DFT-PBEsol run on LuSc2N3 in P-3m1, (10-10) surface, 5.6 Å film (remark: doubtful) finished: near-Fermi-level density of states (DOS, window half-width ≈ 0.2 eV) = 0.392 states/eV per atom
DFT (LDA) run on β-tungsten diphosphide, (010) facet, 16.7 Å film finished: near-Fermi-level density of states (DOS, window half-width ≈ 0.2 eV) = 0.327 states/eV per atom
DFT-PBEsol run on hexagonal TiTaSi2 in P-6m2, (010) facet, 4.4 Å film finished: near-Fermi-level density of states (DOS, window half-width ≈ 0.2 eV) = 0.962 states/eV per atom
DFT (LDA) run on omega-phase titanium, (10-10) facet, 16.7 Å film finished: near-Fermi-level density of states (DOS, window half-width ≈ 0.2 eV) = 1.237 states/eV per atom
DFT (LDA) run on trigonal HfSTe in P3m1 finished: near-Fermi-level density of states (DOS, window half-width ≈ 0.2 eV) = 0.233 states/eV per atom, mean magnitude of the group velocity on the Fermi surface = 3.953 10⁵ m/s
DFT-PBEsol run on YFe2Si2 in I4/mmm, (100) surface, 5.9 Å film (remark: doubtful) finished: near-Fermi-level density of states (DOS, window half-width ≈ 0.2 eV) = 1.269 states/eV per atom
DFT-PBEsol run on cubic CrCo2Si in Fm-3m, (110) facet, 7.9 Å film finished: near-Fermi-level density of states (DOS, window half-width ≈ 0.2 eV) = 1.012 states/eV per atom, spin polarization near the Fermi level = 60.46 %, largest single-site spin moment (m_max) = 2.563 μ_B
DFT-PBEsol run on orthorhombic SnGe5 in Imm2 finished: near-Fermi-level density of states (DOS, window half-width ≈ 0.2 eV) = 0.034 states/eV per atom
DFT-r2SCAN run on Co2Ni in P-3m1, (0001) surface, 18.0 Å film finished: near-Fermi-level density of states (DOS, window half-width ≈ 0.2 eV) = 0.978 states/eV per atom, spin polarization near the Fermi level = -72.48 %, largest single-site spin moment (m_max) = 1.948 μ_B
DFT-PBE run on hexagonal VN (vanadium nitride) in P6_3/mmc, (10-10) facet, 4.8 Å film finished: near-Fermi-level density of states (DOS, window half-width ≈ 0.2 eV) = 0.912 states/eV per atom
DFT (LDA) run on FeB-type TiSi in Pnma, (001) surface, 10.0 Å film finished: near-Fermi-level density of states (DOS, window half-width ≈ 0.2 eV) = 0.883 states/eV per atom
rev-vdW-DF2 run on δ1-molybdenum mononitride, (11-20) facet, 5.7 Å film finished: near-Fermi-level density of states (DOS, window half-width ≈ 0.2 eV) = 0.503 states/eV per atom